Within r2SCAN+rVV10, non-crystalline As45Te29Se26 (at.%) (remark: a learned potential made the glass) is found to have a harmonic specific heat at 100 K of 0.203 kJ/(kg K), a harmonic specific heat at 150 K of 0.235 kJ/(kg K), a harmonic specific heat at 200 K of 0.250 kJ/(kg K), a harmonic specific heat at 250 K of 0.258 kJ/(kg K), a harmonic specific heat at 300 K of 0.262 kJ/(kg K) and a harmonic specific heat at 400 K of 0.267 kJ/(kg K).
non-crystalline C44Si36H20 (2.317 g/cm3) was studied in r2SCAN+rVV10 (remark: a learned potential made the glass), where its harmonic specific heat at 500 K equals 1.15 kJ/(kg K) and its harmonic specific heat at 600 K equals 1.24 kJ/(kg K).
non-crystalline Hf0.88Al0.12O0.78N0.78 was studied in r2SCAN+rVV10 (remark: a learned potential made the glass), where its harmonic specific heat at 100 K equals 0.110 kJ/(kg K), its harmonic specific heat at 150 K equals 0.161 kJ/(kg K), its harmonic specific heat at 200 K equals 0.202 kJ/(kg K), its harmonic specific heat at 250 K equals 0.234 kJ/(kg K), its harmonic specific heat at 300 K equals 0.258 kJ/(kg K) and its harmonic specific heat at 400 K equals 0.289 kJ/(kg K).
Within r2SCAN+rVV10, non-crystalline Si0.79Sr0.16Mg0.05O0.65N0.76 (remark: a learned potential made the glass) is found to have a harmonic specific heat at 100 K of 0.212 kJ/(kg K), a harmonic specific heat at 150 K of 0.340 kJ/(kg K), a harmonic specific heat at 200 K of 0.451 kJ/(kg K), a harmonic specific heat at 250 K of 0.546 kJ/(kg K), a harmonic specific heat at 300 K of 0.625 kJ/(kg K) and a harmonic specific heat at 400 K of 0.743 kJ/(kg K).
Within r2SCAN+rVV10, non-crystalline Sb17Te47Se36 (at.%) (remark: a learned potential made the glass) is found to have a harmonic specific heat at 500 K of 0.226 kJ/(kg K) and a harmonic specific heat at 600 K of 0.227 kJ/(kg K).
a-Al62.5Cu25Fe12.5 was studied in r2SCAN (remark: a learned potential made the glass; some cells are partly ordered), where its harmonic specific heat at 100 K equals 0.309 kJ/(kg K), its harmonic specific heat at 150 K equals 0.431 kJ/(kg K), its harmonic specific heat at 200 K equals 0.500 kJ/(kg K), its harmonic specific heat at 250 K equals 0.539 kJ/(kg K), its harmonic specific heat at 300 K equals 0.564 kJ/(kg K) and its harmonic specific heat at 400 K equals 0.590 kJ/(kg K).
amorphous Hf60Zr33Sr7 oxide was studied in r2SCAN+rVV10 (remark: a learned potential made the glass), where its harmonic specific heat at 100 K equals 0.134 kJ/(kg K), its harmonic specific heat at 150 K equals 0.201 kJ/(kg K), its harmonic specific heat at 200 K equals 0.254 kJ/(kg K), its harmonic specific heat at 250 K equals 0.293 kJ/(kg K), its harmonic specific heat at 300 K equals 0.321 kJ/(kg K) and its harmonic specific heat at 400 K equals 0.356 kJ/(kg K).
non-crystalline (In2O3)0.22(SnO2)0.415(SiO2)0.366 was studied in r2SCAN+rVV10 (remark: a learned potential made the glass), where its harmonic specific heat at 500 K equals 0.509 kJ/(kg K) and its harmonic specific heat at 600 K equals 0.531 kJ/(kg K).
Within r2SCAN+rVV10, non-crystalline Ag15Sb35Se50 (at.%) (remark: a learned potential made the glass) is found to have a harmonic specific heat at 100 K of 0.201 kJ/(kg K), a harmonic specific heat at 150 K of 0.226 kJ/(kg K), a harmonic specific heat at 200 K of 0.237 kJ/(kg K), a harmonic specific heat at 250 K of 0.243 kJ/(kg K), a harmonic specific heat at 300 K of 0.246 kJ/(kg K) and a harmonic specific heat at 400 K of 0.249 kJ/(kg K).
non-crystalline Al2O3–La2O3 (87 mol% Al2O3, 13 mol% La2O3) was studied in r2SCAN+rVV10 (remark: a learned potential made the glass), where its harmonic specific heat at 500 K equals 0.804 kJ/(kg K) and its harmonic specific heat at 600 K equals 0.844 kJ/(kg K).
non-crystalline (B2O3)0.527(CaO)0.473 was studied in r2SCAN+rVV10 (remark: a learned potential made the glass), where its harmonic specific heat at 500 K equals 1.07 kJ/(kg K) and its harmonic specific heat at 600 K equals 1.15 kJ/(kg K).
non-crystalline SnO2–SiO2–GeO2 (50 mol% SnO2, 30 mol% SiO2, 20 mol% GeO2) was studied in r2SCAN+rVV10 (remark: a learned potential made the glass), where its harmonic specific heat at 100 K equals 0.185 kJ/(kg K), its harmonic specific heat at 150 K equals 0.276 kJ/(kg K), its harmonic specific heat at 200 K equals 0.350 kJ/(kg K), its harmonic specific heat at 250 K equals 0.408 kJ/(kg K), its harmonic specific heat at 300 K equals 0.453 kJ/(kg K) and its harmonic specific heat at 400 K equals 0.517 kJ/(kg K).